Q: What does DFT-r2SCAN give for near-interface C adatom dangling bond over second-layer C, 3 × Si back bonds, nitrided SiO₂ on polar 4H-SiC (0.5 Å into the amorphous SiO2 from interface 1, the Si face, (0001), of 4H-SiC against nitrided SiO2, total charge +1, reaction: C-H → bare C + H in a nearby bond) (remark: one path at one site in one model; the bonds that change differ from those named; an end point may not be fully relaxed; the same calculation in HSE06 missed its lab check)?
A: The energy of the initial state relative to the neutral passivated site alone and a hole at the valence edge of 4H-SiC is 0.47 eV.